Simulation summary

Cmcm SrSn(111) on C2/c SrAl4O7(110) by r2SCAN+rVV10 (remark: this method failed a lab check: work of separation) => work of separation 1.46 J/m²
fcc Cu(111) covered by orthorhombic V2B3(010) by r2SCAN+rVV10 => work of separation 3.64 J/m², shortest distance across 2.38 Å, contact potential -0.910 eV
rock-salt LuN(100) covered by tetragonal Ga2AsP(001) [zincblende (100)], coincidence cell 2 by r2SCAN+rVV10 => work of separation 1.31 J/m², shortest distance across 2.00 Å, interface dipole 1.58 eV
cubic TiN(100) covered by trigonal SiTe2(01-11) by r2SCAN+rVV10 => work of separation 0.912 J/m², shortest distance across 2.83 Å, contact potential 2.01 eV
Pbcn Rh2O3(100) on I-4 Cu2ZnSnS4(100), fit 2 by r2SCAN+rVV10 with HSE06 band edges => valence offset (film less substrate) -0.333 eV, conduction offset (film less substrate) 0.900 eV
P-4m2 AlInP2(001) [zincblende (100)] on Fm-3m NiO(100) by r2SCAN+rVV10 => work of separation 1.08 J/m², shortest distance across 2.20 Å, interface dipole 0.265 eV
orthorhombic BaPd(010) covered by MAX-phase V2GaC(0001) by r2SCAN+rVV10 => work of separation 1.78 J/m², shortest distance across 2.53 Å, contact potential 2.74 eV
cubic SrO(100) covered by fcc Al(100) by r2SCAN+rVV10 => shortest distance across 1.80 Å, interface dipole 2.91 eV
P63/mmc Hf(10-11) on F-43m BeTe(110) by r2SCAN+rVV10 => shortest distance across 2.57 Å, interface dipole 0.0413 eV
Au(001)/ZnO(10−10) (wurtzite structure) by r2SCAN+rVV10 => spacing 2.11 Å
rhombohedral NaInS2(10-11)/InSe(0001) (P-6m2) heterostructure by r2SCAN+rVV10 with HSE06 band edges => valence offset (film less substrate) -0.383 eV, conduction offset (film less substrate) 1.32 eV
cubic TiCoSb(100) covered by orthorhombic PbZrO3(001) by r2SCAN+rVV10 => work of separation 1.88 J/m², shortest distance across 1.88 Å, interface dipole -0.493 eV
Pt(111) on Sc2O3(110) (bixbyite structure) by r2SCAN+rVV10 with HSE06 band edges => electron barrier 3.10 eV
ZrCuGeSi [P4/nmm], (001) surface by r2SCAN meta-GGA => work function 4.3 eV
Cu2TeCl [I-42d], (111) surface by r2SCAN+rVV10 => surface energy 0.2 J/m²
trigonal BaMg2Sb2(0001)/cubic BaSnO3(110) heterostructure, coincidence cell 2 by r2SCAN+rVV10 with HSE06 band edges => valence offset (film less substrate) 3.05 eV, conduction offset (film less substrate) 1.63 eV